Ta6Au3N2 (C2/m) by DFT (r2SCAN) → shear modulus μ 64 GPa, elastic modulus 174 GPa
Na4SnS4 (sodium tin sulfide) (P-421c, no. 114) by hybrid DFT (HSE06) → theoretical electronic band gap 3.21 eV; vs measured: Na4SnS4 (tetragonal, second modification): band gap 3.25 eV
Fe13O20 (iron oxide) (P21/c, no. 14) by r2SCAN+U → V/N 10.1 Å³ per atom
ScReC2 (scandium rhenium carbide) (P63/mmc, no. 194), H interstitial by DFT (r2SCAN) → Eb of one added H atom -1.42 eV, lattice volume expansion due to a single hydrogen interstitial 3.7 Å3, change in total magnetic moment of the cell on adding one H atom 0.00 Bohr magnetons
BaIr2B2 (I4/mmm), (001) surface, another cut by DFT (r2SCAN) → surface energy 1.13 J/m²
Co3Ge2 (cobalt germanide) (R-3m, no. 166) by DFT (r2SCAN) → ρ_calc 8.24 g/cm^3, E_hull (compound itself excluded from the hull) 59 meV per atom, cohesive energy 4.41 eV/atom, density of states at the Fermi level 0.38 per eV per atom
F4GeO2Sn (C2/m, no. 12) by r2SCAN+rVV10 → formation energy -2.33 eV/atom
CaGd2O3 (calcium gadolinium oxide) (I4/mmm, no. 139) by DFT (r2SCAN) → V/N 14.3 Å³ per atom
KSc3Hf2N6 (potassium scandium hafnium nitride) (P-3m1, no. 164) by DFT (r2SCAN) → formation energy -1.90 eV/atom
As4PdTe8Zr8 (R-3m, no. 166) by DFT (r2SCAN) → V/N 25.3 Å³ per atom
NiU2O6 (nickel uranium oxide) (P321, no. 150) by r2SCAN+U → shear modulus μ 59 GPa, elastic modulus 158 GPa
PaIrSn intermetallic (F-43m, no. 216), (100) slab by DFT (r2SCAN) (remark: may be polar) → surface energy 1.50 J/m²
LiGdMgN2 (P2/m) by DFT (r2SCAN) (remark: the magnetic order is undecided) → magnetic moment 1.40 μB per atom
Mn2Os3Si (manganese osmium silicide) (Immm, no. 71), NM calculation by DFT (r2SCAN) → V/N 12.6 Å³ per atom
YIrZn intermetallic (Cmcm, no. 63) by DFT (r2SCAN) → surface energy of the most stable facet and termination 1.25 J/m², work function Φ for the most stable facet and termination 3.47 eV
Al8BaCsLaMg8N16Sr(310) surface (I-4, no. 82) by DFT (r2SCAN) (remark: may be polar) → surface energy 1.55 J/m²
RuTaO5 (ruthenium tantalum oxide) (P21/c, no. 14) by DFT (r2SCAN) → incompressibility 149 GPa
MgIn4Te4 (magnesium indium telluride) (P-3m1, no. 164) by r2SCAN+rVV10 → V/N 29.1 Å³ per atom
BeWO4 (F-43m) by DFT (r2SCAN) → magnetic moment 0.00 μB per atom
K4IrCuSn9 intermetallic (Fmm2, no. 42) by r2SCAN+rVV10 → incompressibility 16 GPa
Au2AlO2 (gold aluminum oxide) (R-3m, no. 166) by DFT (r2SCAN) → formation energy -1.65 eV/atom
RbKNaTlF6 (P21/c) by DFT (r2SCAN) → ρ_calc 4.54 g/cm^3, cohesive energy 3.65 eV/atom
ordered Cd0.5Zn0.5S (R32, no. 155) by hybrid DFT (HSE06) → theoretical direct band gap 2.65 eV, theoretical band gap including spin-orbit coupling 2.64 eV
YCu4Al8 intermetallic (I4/mmm, no. 139), (100) slab by DFT (r2SCAN) → surface energy 1.09 J/m²